Ti2CrCoPt2Al2 in P-4m2
functional: r2SCAN
remark: doubtful
average DOS within approximately ±0.4 eV of the Fermi level: 0.380 states/eV per atom
spin polarization near EF: 85.75 %
maximum local spin moment: 1.594 μ_B

KGeVCl6(11-20) in P312, 9.8-Å-thick slab
functional: LDA
remark: doubtful: it includes the strain energy of another functional's geometry
surface formation energy: 0.25 J m⁻²

Y6NiGe2 in P-62m
functional: PBEsol
heat of formation: -0.54 eV atom⁻¹

MgAgCuIn in F-43m
functional: PBEsol
average DOS within approximately ±0.2 eV of the Fermi level: 0.206 states/eV per atom
average band velocity magnitude at EF: 13.67 10⁵ m/s
isotropic shear modulus μ (Hill approximation): 27.36 GPa
VRH-averaged elastic modulus E: 74.39 GPa
C11: 98.77 GPa
C12: 82.96 GPa

CaCoS2O8 in C2/m, neutral Cu_i, 36 atoms per supercell
functional: PBE0-1/3
remark: doubtful
calculated widest band gap in the vicinity of the Fermi level: 2.453 eV

Au2Ag in Fddd, Mg substituting for Ag, 1 in 8
functional: HISS
average DOS within approximately ±0.4 eV of the Fermi level: 0.235 states/eV per atom

Cs2BaI4 in C2/m, (100) surface, 13.4 Å film
functional: r2SCAN
surface formation energy: 0.09 J m⁻²

MgBeSn2As4 in I-4
functional: MACE-MPA-0 (machine-learned potential)
C44: 32.28 GPa
Hill-averaged Poisson ratio: 0.324
polycrystalline longitudinal elastic wave velocity vl: 4.407 km/s
transverse wave speed cT in a polycrystalline solid: 2.248 km/s
θD from elastic constants: 255.0 K

Cd2ZnS2Se in R3, neutral S vacancy (next to 2 Cd and 2 Zn), 48-atom cell
functional: HISS+SOC
calculated widest band gap in the vicinity of the Fermi level: 2.374 eV
calculated occupied-unoccupied gap: 2.374 eV

MgCd2S3 in Cm, neutral V_S (site 3 of 6), 36 atoms per supercell
functional: r2SCAN
mean outward displacement of first-shell atoms from the defect site: -0.278 angstrom
largest displacement of a host atom: 0.624 angstrom

InCu3Ga4O8 in Pmm2, neutral V_O (site 2 of 4), 32 atoms per supercell
functional: HISS
calculated widest band gap in the vicinity of the Fermi level: 0.375 eV
calculated occupied-unoccupied gap: 0.000 eV

Hf2CSi in P6_3/mmc
functional: PBEsol
unit cell dimension a: 3.239 angstrom
unit-cell parameter c: 13.34 angstrom